Formula  Symmetry  Case  Functional  Remark  Result
hexagonal Laves phase MgIr2  -  (10-10) slab, thickness t = 8.9 Å  HSE06  -  density of states within about 0.2 eV of the Fermi energy 0.480 states/eV per atom
Ba4Sr3MgSi4  Pm, no. 6  -  HSE06  -  calculated band gap Eg 0.47 eV
RuCo5Al6  Cmmm, no. 65  -  BEEF-vdW  doubtful: it includes the strain energy of another functional's geometry  formation enthalpy -0.62 eV atom⁻¹
RaAg2SnS4  I222, no. 23  -  HSE06  -  calculated band gap Eg 1.56 eV